Simulation summary

Calculations on melt-quenched amorphous Hf0.74Si0.19Al0.07O1.965 with r²SCAN+rVV10 (remark: a learned potential made the glass) yield an optical relative permittivity ε_opt of 3.75 and a relative permittivity εr (static) of 13.9.
Calculations on amorphous Ti59Mo27Pd14 with r2SCAN (remark: a learned potential made the glass; not converged) yield a Seebeck coefficient at 300 K of 1.2 μV/K.